Computed values

crystal & symmetry & system & theory & remark & result \\
\hline
rutile-phase TiO2 containing 2 Y in place of Ti and 1 vacant O site per 8 formula units & - & lowest arrangement found, (110) film clamped to the lattice of SnO2, space group Imm2, the ideal rutile cell's axes a ≤ b & DFT (PBEsol) & not checked against measurements; for one orientation of the dopants; the film keeps a shear from its dopants' order & lattice constant a 4.724 Å; lattice constant b 4.724 Å; lattice constant c 3.218 Å \\
thermal ALD of CuAl2 on Al/Cu-terminated θ-CuAl2(101) from [Cu(Me-amd)]2, then Al(CH3)3 & - & doses: 10 Pa for 2 s then 100 Pa for 10 s, with 5 s purges, Me-amd: N,N'-dimethylacetamidinate & a mean-field microkinetic model on optB88-vdW//rev-vdW-DF2 (worse than guessing on published processes) & this model missed its lab check; growth from the precursor alone may be false; the precursor already loosens a ligand as it lands; the model has no sink for the precursor's carbon, so any that stays limits growth; saturation is unsure, as dense layers rebuild the surface; unlimited, CVD-like growth from an endless supply of gas, off the film's composition, with solid C favoured; the co-reactant alone keeps depositing its own metal & net Al growth per cycle (400 °C) 77 atoms/nm²; net Cu growth per cycle (400 °C) 110 atoms/nm² \\
amorphous gallium zinc oxide with an atomic Ga:Zn ratio of 1:5 & - & Ga atom (neighbours O at 1.81, 1.86, 1.91, 2.07 and 2.15 Å; nearest metal Ga at 2.79 Å; 2.67 Å from the defect) at interstitial H (charge +1; as a hydroxyl; nearest metals Zn at 2.5 Å, Zn at 2.5 Å, Ga at 2.7 Å, Zn at 2.9 Å and Zn at 3.3 Å) & r2SCAN ΔSCF & not checked against measurements; a learned potential made the glass; without the cell's charged background, about 0.2 eV higher per unit of positive charge & core-level Ga 2p binding-energy shift (relative to its element's mean in the defect-free film) 0.58 eV \\
zinc-blende GaP & No. 216 & niobium replacing gallium (Nb_Ga), lowest-energy configuration for each charge state & HSE06 hybrid DFT & the spin is unsure; not checked against measurements & lowest principal value of the elastic dipole (positive if it expands the crystal) (charge -1, Fermi level at the valence band top) 2.7 eV; middle principal value of the elastic dipole (positive if it expands the crystal) (charge -1, Fermi level at the valence band top) 2.7 eV; highest principal value of the elastic dipole (positive if it expands the crystal) (charge -1, Fermi level at the valence band top) 4.9 eV \\
monoclinic HfO2 & P21/c & Tc on Hf's site, charge +2, spin 1/2, about C1 symmetry, nucleus: O with 1 Tc at 2.00 Å and 3 Hf at 2.22 to 2.38 Å, 2.0 Å from the atom with the most spin & r2SCAN on HSE06 geometries & in a test radical the isotropic part was over 25% off the all-electron value & isotropic ¹⁷O hyperfine coupling a -6.10 MHz; axial ¹⁷O hyperfine coupling b (A∥ = a + 2b) -9.71 MHz \\
amorphous indium gallium oxide with an atomic In:Ga ratio of 1:1 & - & O atom (bonded to 1 In and 2 Ga; 3.46 Å from the defect) at an O vacancy (charge 0; the missing O was bonded to 3 Ga; nearest metals Ga at 1.5 Å, Ga at 1.6 Å, Ga at 2.4 Å, In at 3.4 Å and Ga at 3.4 Å) & LAK on r2SCAN geometries & such values missed their lab check; a learned potential made the glass & quadrupole coupling C_Q of ¹⁷O 5.21 MHz \\
hexagonal MoSi2(10-11) surface (Si-terminated) containing one Zr-on-Mo point defect at a depth of 4.6 Å & - & - & rev-vdW-DF2 & this method missed its lab check on pure metals & substitution energy (Zr taken from solid Zr, Mo returned to solid Mo) 0.10 eV \\
O vacancy with 2 La occupying the place of 2 neighboring Hf in the interfacial region of amorphous HfO2 on amorphous SiO2 & - & 1.2 Å deep in a-HfO2, measured from interface 1 & HISS & one site in one model; shallow levels aren't counted; a nearby site is lower; a lower state of another sort isn't counted & stable charge with the Fermi level at the VBM of amorphous HfO2 0.00 e; stable charge with the Fermi level at the CBM of amorphous HfO2 -2 e \\
Sc-doped polar orthorhombic HfO2 (Pca2₁) with Sc on 6.25% of cation sites and charge-compensating vacancies on 1.56% of O sites & - & (111) film, -3% biaxial strain, one Hf30Sc2O63 SQS, lowest-barrier unconstrained switching path found, 32 f.u. & DFT-LDA & not checked against measurements; the path passes a structure below both polar states & switching barrier 18.5 meV per formula unit \\
the reaction IrH(PF3)4* → Ir(PF3)4* + H* on Ir(111) precovered with 5.0 O per nm² & - & 1.61 nm² cell & RPBE//rev-vdW-DF2 & the saddle is mainly another motion than the bond's breaking; the reactant is unbound in this method, so this means little; the top lies below the separated reactants or products & activation barrier from the adsorbed reactant 1.61 eV \\
a-In–Ga–Zn–O with cation ratio In:Ga:Zn = 2:3:1 & - & Zn atom (neighbours O at 1.96, 2.06, 2.12 and 2.22 Å; H at 1.73 Å; nearest metal In at 2.87 Å; 1.73 Å from the defect) at an O vacancy with one H 2.3 Å away (charge 0; as H on metal; the missing O was bonded to 2 In and 1 Ga; the metals nearest to the vacant site are Ga at 1.6 Å, In at 1.9 Å, In at 3.3 Å, In at 3.4 Å and Ga at 3.6 Å) & HSE06 on r2SCAN geometries & not checked against measurements; a learned potential made the glass; the isotropic part lacks core polarization; this form is never the stable one in HSE06 & isotropic ⁶⁷Zn hyperfine coupling 7.6 MHz; principal ⁶⁷Zn hyperfine value (smallest in size) 6.9 MHz; principal ⁶⁷Zn hyperfine value (middle in size) 7.2 MHz; principal ⁶⁷Zn hyperfine value (largest in size) 8.7 MHz \\
the gas-phase dissociation GeMe3(dmae)⁺ → GeMe3 + dmae⁺ (rearranged) & - & dmae: 2-dimethylaminoethoxo & ωB97M-V//ωB97X-D3(BJ) & not checked against measurements & dissociation energy at 0 K 1.49 eV \\
added chlorine atom in amorphous W64B20N16 & - & in one cell, at the most stable site, with nearby atoms W 2.45, W 2.49, W 2.66, W 2.73, N 2.77, N 2.81, N 2.81, N 2.82, W 2.93, W 3.09 Å away & r2SCAN meta-GGA & a most stable site has a host atom moved to another place, and a lower one may have been missed; a learned potential made the glass & vibrational frequency of Cl in the fixed host (lowest of three modes) 190 cm⁻¹; vibrational frequency of Cl in the fixed host (middle of three modes) 268 cm⁻¹; vibrational frequency of Cl in the fixed host (highest of three modes) 306 cm⁻¹ \\
β-Si3N4(0001) with 6.0 NH2 and 6.0 NH per nm² & - & etch step (*N)SiF3 + FNO(g) → *N(NO) + SiF4(g) (FNO breaking the last Si-N back bond; once the site has reacted with 2 HF), 1.50 nm² cell & transition-state theory on HSE06-D3(BJ)//r2SCAN+rVV10 with a ωB97M-V cluster correction & r2SCAN+rVV10 missed its lab check on barriers; a lower path may exist & log10 of the rate of crossing the barrier in s⁻¹ (from the gas at 1 Torr, per free site, 25 °C) -3.3; log10 of the rate of crossing the barrier in s⁻¹ (from the gas at 1 Torr, per free site, 250 °C) -1.6; log10 of the rate of crossing the barrier in s⁻¹ (from the gas at 1 Torr, per free site, 600 °C) -0.6; log10 of the rate constant of crossing the barrier in s⁻¹ (from the adsorbed state, 25 °C) 2.8; log10 of the rate constant of crossing the barrier in s⁻¹ (from the adsorbed state, 250 °C) 6.5; log10 of the rate constant of crossing the barrier in s⁻¹ (from the adsorbed state, 600 °C) 8.5 \\
a single Al adatom on monolayer MoTe2 & - & - & HSE06+D3(BJ)//r2SCAN+rVV10 & the same calculation in r2SCAN+rVV10 missed its lab check on metal adatoms; D3's coefficients switch near this geometry & adsorption energy from the free atom (negative if bound) -1.829 eV \\
a-In–Ga–Zn–O with cation ratio In:Ga:Zn = 1:1:2 & - & O atom (bonded to 4 Zn; 3.47 Å from the defect) at an O vacancy holding two H (charge 0; as two H on metals; the missing O was bonded to 2 In and 2 Zn; nearest metals Zn at 1.8 Å, In at 2.2 Å, In at 2.4 Å, Zn at 2.6 Å and Ga at 3.3 Å) & LAK on r2SCAN geometries & such values missed their lab check; a learned potential made the glass & quadrupole coupling C_Q of ¹⁷O -1.88 MHz \\